Computed values

With r2SCAN+rVV10, we obtain for As4Eu3Ga2 (No. 15) a gallium electric field gradient (V_zz) of -1.25 ×10²¹ V/m², a η_Q(Ga) of 0.90, a Ga NQCC (absolute value) of 5.18 MHz and a highest nuclear quadrupole resonance frequency of gallium of 2.91 MHz.

With r²SCAN, we obtain for Mo6W5Zr (No. 71) a zirconium electric field gradient (V_zz) of -1.46 ×10²¹ V/m², a η_Q(Zr) of 0.82, a Zr NQCC (absolute value) of 6.23 MHz and a highest nuclear quadrupole resonance frequency of zirconium of 1.70 MHz.

Calculations on H6Li2Ni (No. 225) with r²SCAN yield a lithium electric field gradient (V_zz) of 0.00 ×10²¹ V/m², a nickel electric field gradient (V_zz) of 0.00 ×10²¹ V/m², a hydrogen electric field gradient (V_zz) of 1.15 ×10²¹ V/m², a η_Q(H) of 0.00, a H NQCC (absolute value) of 0.080 MHz and a highest nuclear quadrupole resonance frequency of hydrogen of 0.060 MHz.

Calculations on SrMgNiF6 (P-31c) with r2SCAN+U yield a fluorine electric field gradient (V_zz) of 4.52 ×10²¹ V/m² and a η_Q(F) of 0.94.

Calculations on Pt6ScTi (No. 123) with r²SCAN yield a scandium electric field gradient (V_zz) of 0.36 ×10²¹ V/m², a η_Q(Sc) of 0.00, a Sc NQCC (absolute value) of 1.90 MHz, a highest nuclear quadrupole resonance frequency of scandium of 0.407 MHz, a titanium electric field gradient (V_zz) of -0.38 ×10²¹ V/m² and a η_Q(Ti) of 0.00.

With r2SCAN+U, we obtain for AsMnO6Pd (No. 15) a manganese electric field gradient (V_zz) of -4.76 ×10²¹ V/m², a η_Q(Mn) of 0.76, a Mn NQCC (absolute value) of 38.0 MHz, a highest nuclear quadrupole resonance frequency of manganese of 10.5 MHz, an arsenic electric field gradient (V_zz) of -7.02 ×10²¹ V/m² and a η_Q(As) of 0.27.

Calculations on In2PtSr8 (No. 12) with r²SCAN yield an indium electric field gradient (V_zz) of -7.86 ×10²¹ V/m², a η_Q(In) of 0.77, an In NQCC (absolute value) of 147 MHz and a highest nuclear quadrupole resonance frequency of indium of 23.2 MHz.

Calculations on Br8Na6Tl (No. 225) with r2SCAN+rVV10 yield a sodium electric field gradient (V_zz) of 0.07 ×10²¹ V/m², a η_Q(Na) of 0.54, a Na NQCC (absolute value) of 0.178 MHz, a highest nuclear quadrupole resonance frequency of sodium of 0.093 MHz, a thallium electric field gradient (V_zz) of 0.15 ×10²¹ V/m² and a η_Q(Tl) of 0.00.

With r²SCAN, we obtain for MnCo3Zn2 (Cmmm) a manganese electric field gradient (V_zz) of 0.47 ×10²¹ V/m², a η_Q(Mn) of 0.22, a Mn NQCC (absolute value) of 3.72 MHz and a highest nuclear quadrupole resonance frequency of manganese of 1.11 MHz.

Calculations on AgCl6KSe (No. 149) with r2SCAN+rVV10 yield a potassium electric field gradient (V_zz) of -0.38 ×10²¹ V/m², a η_Q(K) of 0.01, a K NQCC (absolute value) of 0.561 MHz, a highest nuclear quadrupole resonance frequency of potassium of 0.280 MHz, a silver electric field gradient (V_zz) of 2.56 ×10²¹ V/m² and a η_Q(Ag) of 0.00.

Calculations on ordered AgAlTe0.5S1.5 (No. 5) with r²SCAN yield a tellurium electric field gradient (V_zz) of 16.1 ×10²¹ V/m² and a η_Q(Te) of 0.98.

With r2SCAN+rVV10, we obtain for CsH4I3 (No. 12) a cesium electric field gradient (V_zz) of 3.49 ×10²¹ V/m², a η_Q(Cs) of 0.79, a Cs NQCC (absolute value) of 0.289 MHz and a highest nuclear quadrupole resonance frequency of cesium of 0.058 MHz.

With r2SCAN+rVV10, we obtain for CdAlSbPo (R3m) a cadmium electric field gradient (V_zz) of -7.27 ×10²¹ V/m², a η_Q(Cd) of 0.00, an aluminum electric field gradient (V_zz) of 1.26 ×10²¹ V/m², a η_Q(Al) of 0.00, an Al NQCC (absolute value) of 4.48 MHz and a highest nuclear quadrupole resonance frequency of aluminum of 1.34 MHz.

With r²SCAN, we obtain for CaLa3Pt8 (No. 160) a calcium electric field gradient (V_zz) of -0.19 ×10²¹ V/m², a η_Q(Ca) of 0.00, a Ca NQCC (absolute value) of 0.189 MHz and a highest nuclear quadrupole resonance frequency of calcium of 0.041 MHz.

With r2SCAN+rVV10, we obtain for BaGeSe3 (Cmce) a barium electric field gradient (V_zz) of 3.63 ×10²¹ V/m², a η_Q(Ba) of 0.96, a Ba NQCC (absolute value) of 20.7 MHz, a highest nuclear quadrupole resonance frequency of barium of 11.9 MHz, a germanium electric field gradient (V_zz) of -6.84 ×10²¹ V/m² and a η_Q(Ge) of 0.28.

With r²SCAN, we obtain for SrCaSn6 (P4/mmm) a strontium electric field gradient (V_zz) of 0.61 ×10²¹ V/m², a η_Q(Sr) of 0.00, a Sr NQCC (absolute value) of 4.49 MHz, a highest nuclear quadrupole resonance frequency of strontium of 0.749 MHz, a calcium electric field gradient (V_zz) of -0.29 ×10²¹ V/m² and a η_Q(Ca) of 0.00.